Simulation summary

Calculations on Ti on Hf's site in HfB2 (space group P6/mmm) (rich limits set by the pure elements or spontaneous vacancies, ignoring other compounds) with RPBE on r2SCAN geometries (remark: not checked against measurements; may not be converged with the cell's size) yield a Ti impurity formation energy in the Hf-rich limit, referenced to bulk Ti of 0.08 eV and a Ti impurity formation energy in the B-rich limit, referenced to bulk Ti of -2.86 eV. Calculations on polar o-ZrO2 co-doped on the cation sublattice with Ca (3.12%) and Nb (6.25%) (no applied stress, Zr29Nb2CaO64 quasirandom supercell (one configuration), homogeneous reversal via polar-spacer layer interchange) with r2SCAN+rVV10 (remark: not checked against measurements; the band's highest image may be no saddle; another path to the same state is lower) yield a ΔE_sw (switching barrier) of 100.9 meV per formula unit. Calculations on interstitial O in the subsurface of Al-terminated NiAl(100) (O adlayer at 4.5 at./nm² (3 at./cell), most weakly held atom buried at its energetically preferred site 2.15–4.3 Å down, rest of the layer still on the surface) with BEEF-vdW on rescaled rev-vdW-DF2 geometries (remark: the same calculation in rev-vdW-DF2 missed its lab check on pure metals; the layer reconstructs the surface, and other reconstructions may be lower; metastable, as a structure with a displaced host atom lies lower) yield an E_rel with respect to O_ads of 3.18 eV. Calculations on a surface O atom (bonded to Ru, and to Ti of the adsorbate; 0.8 Å above the adsorbate-free surface's top heavy atom) beside reacted TiBr4 (split into Br3Ti (on O and Ru) and Br (on Ru)) on Ru(0001), with a quarter layer of O in hcp hollows (2×2) (coverage 0.99 per nm²) with r2SCAN ΔSCF on r2SCAN+rVV10 geometries (remark: its lab check passed, but had no case like this; other products may be lower) yield an O 1s core-level binding energy relative to E_F (calibrated against one experimental peak) of 529.70 eV. With rev-vdW-DF2, we obtain for a bilayer of GaSe-type GaInSe2 (Se-Ga-In-Se from the bottom) in AbbA BccB stacking (registry given bottom first, anions in caps) (remark: not checked against measurements; sensitive to the choice of valence shells) a d_int (distance between the layers' facing atomic planes) of 3.095 angstrom. Calculations on N at the O position in ferroelectric orthorhombic HfO2 (4-fold Hf-coordinated O site, mean distance 2.18 Å, total magnetic moment 1 μB for q = 0 and 0 μB for q = -1, metastable configuration for q = 0) with r2SCAN meta-GGA (remark: such values missed their lab check) yield a Franck–Condon shift d_FC in charge state 0, from the geometry of charge state -1 of 0.95 eV, a Huang–Rhys S of the final charge state 0 after a vertical transition at the geometry of charge state -1 of 30, an effective phonon frequency ħΩ for charge state 0 in the 0/-1 configuration coordinate diagram of 25 meV, a Franck–Condon shift d_FC in charge state -1, from the geometry of charge state 0 of 1.18 eV, a Huang–Rhys S of the final charge state -1 after a vertical transition at the geometry of charge state 0 of 36 and an effective phonon frequency ħΩ for charge state -1 in the 0/-1 configuration coordinate diagram of 28 meV. Calculations on the gas-phase dissociative electron attachment e⁻ + Mg(OH)(acac) → Mg(acac)⁻ + OH (acac: acetylacetonato) with CCSD(T)//ωB97X-D3(BJ) (remark: not checked against measurements) yield an E_th (thermochemical, 0 K) of 4.34 eV. Calculations on a Si atom (bonded to 2 H and 2 N, and to O of the surface) of intact adsorbed SiH2(NHtBu)2 on bare MgO(100) (coverage 0.71 per nm²) with r2SCAN+rVV10 yield a silicon–hydrogen bond length of 1.57 angstrom, a silicon–nitrogen bond length of 1.79 angstrom, an adsorbate–surface Si–O bond length of 1.72 angstrom and a height relative to the topmost heavy atom of the surface before adsorption of 1.9 angstrom. Calculations on the removal of one surface atom as GaBr3(g) on initially bare amorphous InGaZnO4, after adsorbing 7.7 HBr per nm² (1.16 nm² cell) with rev-vdW-DF2//r2SCAN+rVV10 (remark: not checked against measurements; a rebuilt layer, which a real surface needn't reach; an upper bound; one patch of a glass that a learned potential made) yield an energy cost of removal at the easiest site found, with any ligands abstracted from the surface of 4.10 eV. With r2SCAN meta-GGA, we obtain for cleavage on the (211) plane of Rh (space group Fm-3m) (cut between atomic planes 0.78 Å apart) a surface broken bond density D_b of 56.5 per nm² and a P-wave modulus perpendicular to the plane of 521 GPa. Calculations on Hf0.5Zr0.5O2:Sn (Pca2₁, Sn on 6.25% of cation sites) ((111)-oriented film at +2% epitaxial strain, biaxial, one Hf15Zr15Sn2O64 special quasirandom structure, uniform switching through the t-phase) with HSE06 on r2SCAN+rVV10 geometries (remark: not checked against measurements) yield a ΔE_sw (switching barrier) of 49.0 meV per formula unit. With PBEsol + harmonic transition-state theory on rescaled r2SCAN geometries and vibrations, we obtain for F migration by the interstitial mechanism in TiTaN2 (space group I41/amd) (in the fastest direction, nearly isotropic) (remark: not checked against measurements; the real crystal is probably full of vacancies, unlike this ideal one; most of the impurity would be trapped at vacancies, so a measured diffusivity would be lower) a log10 of the diffusion coefficient in m²/s at 100 °C of -18.5, a log10 of the diffusion coefficient in m²/s at 400 °C of -13.3, a log10 of the diffusion coefficient in m²/s at 800 °C of -10.8, an activation energy for diffusion from the Arrhenius slope at 400 °C of 0.87 eV and a base-10 logarithm of the Arrhenius prefactor for diffusion in m²/s at 400 °C of -6.8. With r2SCAN + a Boltzmann size-effect model, we obtain for LiRh3 (space group Imm2) (single-crystalline, (111) top surface, I ∥ [10-1], specularity parameter p = 0 at all surfaces) (remark: not checked against measurements; its bulk resistivity comes from a calculation that missed its lab check) a film resistivity ρ at t = 5 nm, T = 295 K of 17.6 uOhm cm, a film resistivity ρ at t = 10 nm, T = 295 K of 14.4 uOhm cm and a film resistivity ρ at t = 20 nm, T = 295 K of 12.7 uOhm cm. Calculations on Co3/H-Si(111), with one H on every top Si atom (most stable isomer identified, with any surface reaction) with r2SCAN+rVV10 (remark: this method missed its lab check; an atom lies within the surface; the lowest form lies wholly beneath the top layer; it reacts with the surface, and a lower structure may well be missing) yield a per-atom dissociation energy of the supported cluster into isolated adatoms of 0.37 eV. With HSE06-D3(BJ)//r2SCAN+rVV10, we obtain for the etch step (*N)2(*NH)Si(NH2) + HF(g) → (*N)(*NH)SiF(NH2) + *NH (HF breaking the Si-N back bond (to *N), with a neighbouring group of the surface as the proton's relay) on amorphous Si3N4 with 4.3 NH2 and 4.3 NH per nm² (at the Si that starts bonded to N at 1.71, N at 1.71, N at 1.81 and N at 1.85 Å, whose 1.85 Å bond breaks, 1.16 nm² cell) (remark: not checked against measurements; one patch of a glass that a learned potential made; one site of one small amorphous model; the surface is metastable, as it has a lower form) a product energy relative to the separated reactants at the best site found of -2.18 eV. With r2SCAN-D4/SMD//B3LYP-D4, we obtain for the wet-etch step in which aqueous H2O2 breaks the Y-O bond of the Y2O3 cluster model YF2(H2O)-OY(OH)2(H2O) while keeping its own O-O bond (3 additional explicit H₂O, etchant at 1 mol L⁻¹, path starting with binding of the new group at the metal center) (remark: this method missed its lab check; the metal has fewer neighbors than in many solids, so may react far more easily than its film; the metal may hold too few waters; ωB97M-V's barriers on metals are below measured ones; forms with a further bridge, which can be much lower, were left out) a per-bond log10 TST rate (rate in s⁻¹) for 1 M etchant at T = 25 °C of 6.4. With TASK on r2SCAN geometries, we obtain for In2O3 (Ia-3) with Se on 6.25% of the In sites (1.9×10²¹ cm⁻³) (periodic array of neutral dopants, site beside 6 O, at the undoped r2SCAN lattice, site symmetry 1, no spin-orbit coupling) (remark: not checked against measurements; another form is close in energy, and other methods may prefer it) a mean Se-p state energy in the conduction band, E − E_VBM of 5.91 eV, a bottom of the Se p level in the conduction band (above the valence band edge) of 5.29 eV, a top of the selenium p level in the conduction band, referenced to the valence band top of 6.73 eV, a filling of the Se p level in the conduction band of 0.0 % and a share on Se of the Se p level in the conduction band of 31 %. With transition-state theory on ωB97M-V//r2SCAN+rVV10, we obtain for the ligand transfer F* + SiCl3(CH3) → Cl* + SiFCl2(CH3), which hands Cl to a top Ga atom (originally bonded to 5 F) on GaF3(01-12) at its fivefold site (2.01 nm² surface cell) (remark: r2SCAN+rVV10 missed its lab check on barriers) a log10 of the pseudo-first-order rate constant in s⁻¹ per free site, from the gas at 1 Torr and 150 °C of 4.4, a log10 of the pseudo-first-order rate constant in s⁻¹ per free site, from the gas at 1 Torr and 250 °C of 3.5, a log10 of the pseudo-first-order rate constant in s⁻¹ per free site, from the gas at 1 Torr and 350 °C of 3.0, a log10 of the kinetic constant in s⁻¹ for the adsorbed molecule passing over the barrier at 150 °C of 7.3, a log10 of the kinetic constant in s⁻¹ for the adsorbed molecule passing over the barrier at 250 °C of 8.2 and a log10 of the kinetic constant in s⁻¹ for the adsorbed molecule passing over the barrier at 350 °C of 8.9. With RPBE//r2SCAN+rVV10, we obtain for the reaction O-Mn(EtCp)* + HCOOH → O-Mn(O2CH)* + EtCpH (co-reactant's ligand exchange; following O-H* + Mn(EtCp)2 → O-Mn(EtCp)* + EtCpH; the grafted Mn is bonded to one O and one OH of the surface) on α-cristobalite SiO2(101) with 4.9 single silanols per nm² (1.63 nm² cell) (remark: not checked against measurements) an adsorption energy before reaction (negative if bound) of -0.19 eV, a reaction energy from separated reactants to separated products of -0.70 eV, a ΔE_rxn from the separated reactants to the adsorbed products, prior to desorption of -0.83 eV and a product desorption energy of 0.13 eV. Calculations on Fd-3m Si with [Se_Si] = 1.5×10²¹ cm⁻³ (3.12% of lattice sites) (non-SOC calculation, ordered array of neutral impurities, host at its undoped r2SCAN lattice constants) with LAK on r2SCAN geometries (remark: not checked against measurements; its carriers are neither clearly free nor bound) yield a shift of the valence band maximum on doping, referenced to the host atomic cores of -0.183 eV, a Bloch character retained by the valence band edge of 95 % and a percentage contribution of selenium to the valence band maximum (VBM) of 3.6 %. Calculations on a shorted metal/Al0.75Y0.25N/metal structure ((0001)-oriented wurtzite film, Co(0001) electrodes) (abrupt-interface single-domain model, film of 8 cation layers, zigzag-chain ordering of the minority cation, hcp Co coherently strained to the film) with PBEsol on r2SCAN+rVV10 geometries (remark: the same calculation in r2SCAN+rVV10 missed its lab check; includes any change in the interface's bonding) yield an n-type Schottky barrier for P away from the electrode relative to P toward it of -0.25 eV. Calculations on the reaction Br* + H* → HBr(g) (recombinative desorption) at the two atoms of one dimer (Si-Br and Si-H) on otherwise H-passivated 3C-SiC(001)-2×1 (1.52 nm² surface cell) with r2SCAN+rVV10 (remark: not checked against measurements) yield an energy change of reaction, final state = separated products of 3.98 eV. With optB88-vdW on rev-vdW-DF2 geometries, we obtain for an ordered monolayer of the sulfonic acid C18H38O3S (R-SO3H → RSO3* + ½ H2, R = octadecyl) on bare Al(111) substrate (4.15 molecules/nm², 2 per cell) (remark: this kind of calculation missed its lab check; such changes were mostly too negative; noisy by about 0.05 eV; a thicker slab binds a little more weakly) a work function shift relative to the uncoated surface of -1.02 eV. With harmonic transition-state theory on rev-vdW-DF2, we obtain for the reaction CH4* → CH3* + H* on Si-terminated MnP-type RhSi(011) (axes b < a < c) precovered with 8.8 CH3 per nm² (1.58 nm² cell) (remark: this method missed its lab check on clean surfaces' barriers; the layer has a lower arrangement that the search missed; the barrier may be too high, as the path starts above the reactants' lowest state; counts from the reactant's rearranged layer; the top may be too high, as its layer is in a higher form than the reactant's; the search may have missed a lower arrangement of the layer; the barrier may be too low, as DFT didn't follow the whole path) a log10 γ (reaction probability per gas-phase collision with the surface, no blocking by the layer, 300 °C) of -18.0. Calculations on an O atom (bonded to 2 In and 2 Ga; 3.54 Å from the defect) at an O vacancy (charge +2; the missing O was bonded to 3 Ga; nearest metals Ga at 2.4 Å, Ga at 2.8 Å, Ga at 2.9 Å, Ga at 3.2 Å and Ga at 3.3 Å) in amorphous indium gallium zinc oxide with an atomic ratio of In:Ga:Zn = 1:4:1 with r2SCAN meta-GGA (remark: not checked against measurements; a learned potential made the glass; includes a lasting rearrangement of the glass; without the cell's charged background, about 0.2 eV higher per unit of positive charge; with the core hole its sign may differ) yield an initial-state O 1s binding energy relative to the average for oxygen in the defect-free film of -0.03 eV and an initial-state chemical shift of the O 1s XPS binding energy from the same atom's defect-free value of -0.41 eV. Calculations on the gas-phase dissociative ionization e⁻ + Bi(NMe2)3 → Bi(NMe2)2 + NMe2⁺ (rearranged) + 2 e⁻ with r2SCAN-D4//ωB97X-D3(BJ) (remark: not checked against measurements) yield an E_th (thermochemical, 0 K) of 7.71 eV. With r2SCAN+rVV10, we obtain for a surface Al atom (bonded to 5 O, and to Cl of the adsorbate; 1.6 Å below the adsorbate-free surface's top heavy atom) beside reacted SiH2Cl2 (split into ClH2Si (on O) and Cl (on Al)) on hydroxylated α-Al2O3(1-102), with 4.1 terminal OH and 4.1 bridging OH per nm² (coverage 0.82 per nm²) (remark: other products may be lower) a min. Al-O bond distance of 1.78 angstrom, a distance from Al to its farthest bonded O neighbor of 2.02 angstrom and an interatomic distance of the Al-Cl bond (substrate to adsorbate) of 2.35 angstrom. With HISS, we obtain for Hf replacing Si near the interface of (100)-oriented orthorhombic Hf0.5Zr0.5O2 on amorphous SiO2 (1.0 Å deep in the a-SiO2 layer measured from interface 2, bonded to 5 O) (remark: one site in one model; involves a charge at which the stack's own anions bond to each other; the same calculation in HSE06 missed its lab check) a defect effective U parameter centered on charge state +1 of -0.70 eV. Calculations on Al on Ga's site next to Mn on Ga's site in wurtzite GaN (space group P63mc) (charge +1, spin 3/2, about C1 symmetry, nucleus: Ga with 4 N at 1.93 to 2.00 Å, 3.22 Å from the atom with the most spin) with HSE06 hybrid DFT (remark: the isotropic part lacks core polarization) yield an isotropic hyperfine parameter a(⁶⁹Ga) of 27.7 MHz and an axial hyperfine coupling constant b of ⁶⁹Ga (with A∥ = a + 2b) of 1.65 MHz. With DD-PBE0 on HSE06 geometries, we obtain for a H interstitial defect adjacent to Li at the Al position in wurtzite AlN (charge +1, spin 1, about Cs symmetry, nucleus: N with 4 Al at 1.88 to 1.90 Å, 2.92 Å from the atom with the most spin, mean of 2 alike) (remark: the ground state is unsure) a ¹⁴N Fermi contact hyperfine constant of 1.10 MHz, a ¹⁴N dipolar HFCC A_dip (A∥ = A_iso + 2A_dip) of 1.11 MHz, a ¹⁴N nuclear quadrupole coupling constant of 0.14 MHz and a spin density integrated over the atom's Voronoi cell of 0.037 electrons. With LC-ωPBE-D3(BJ)/SMD//B3LYP-D4, we obtain for hydrolytic cleavage of the silicon–nitrogen bond of the SiCN model compound SiF3-NHCH3 by H3O⁺ in aqueous acid (3 extra explicit H2O, [etchant] = 1 M, associative pathway) (remark: this method missed its lab check; probably too high, as the hydronium must stay beside the bond) a ΔG(separated reactants → reactant complex) at 25 °C of 44.2 kJ/mol, a G(TS1) − G(separated reactants) for Si–O formation at 25 °C of 49.8 kJ/mol, a G_rel of the 1st intermediate (adduct, T = 25 °C, referenced to separated reactants) of -18.5 kJ/mol, a Gibbs free energy change from the isolated reactants to the second transition state (hydrogen transfer) at 25 °C of -19.4 kJ/mol, a relative Gibbs energy of the adduct INT2 (25 °C, separated reactants as zero) of -36.4 kJ/mol and a free energy of the third transition state (Si-N bond breaking with hydrogen transfer) with respect to the isolated reactants at 25 °C of 24.8 kJ/mol. With r2SCAN meta-GGA, we obtain for an In atom (with a share of the trapped electrons; neighbours O at 2.11, 2.14, 2.26 and 2.27 Å; nearest metal In at 3.11 Å; 1.75 Å from the defect) at an O vacancy with one H 3.1 Å away (charge -1; as H on metal; the missing O was bonded to 4 In; the metals nearest to the vacant site are In at 1.7 Å, In at 1.9 Å, In at 2.2 Å, In at 3.1 Å and In at 3.7 Å) in amorphous indium gallium zinc oxide with an atomic ratio of In:Ga:Zn = 10:1:1 (remark: such values missed their lab check, which had only other elements; a learned potential made the glass; it may ionize in a larger cell; metals trap two of the electrons, and in HSE06 such forms are almost never as stable as charge +1) a quadrupole coupling constant C_Q of ¹¹⁵In of 317 MHz and an electric-field-gradient (EFG) asymmetry η of 0.71.